DFT results

Fe2Pt3Ni2 in R3m, #160 by MACE-MPA-0 (machine-learned potential) → shear modulus (Hill average) 75.05 GPa, Young's modulus (Hill average) 201.3 GPa, elastic constant C11 338.8 GPa, elastic constant C12 164.8 GPa, elastic constant C13 138.3 GPa, elastic constant C33 340.8 GPa
Ta7Fe in Im-3m, #229 by EAM (force field) → shear modulus (Hill average) 58.13 GPa, Young's modulus (Hill average) 157.6 GPa, elastic constant C11 217.6 GPa, elastic constant C12 164.7 GPa, elastic constant C44 97.76 GPa, Poisson's ratio (Hill average) 0.356
NiB2SiO6 in R-3 by CHGNet 0.3.0 (machine-learned potential) → shear modulus (Hill average) 77.98 GPa, Young's modulus (Hill average) 198.8 GPa, elastic constant C11 371.6 GPa, elastic constant C12 122.6 GPa, elastic constant C13 59.82 GPa, elastic constant C33 190.5 GPa
Sc4As3P in Pm-3m, #221 by PET-OMat-S (machine-learned potential) → shear modulus (Hill average) 52.79 GPa, Young's modulus (Hill average) 131.1 GPa, elastic constant C11 191.8 GPa, elastic constant C12 31.11 GPa, elastic constant C44 39.61 GPa, Poisson's ratio (Hill average) 0.242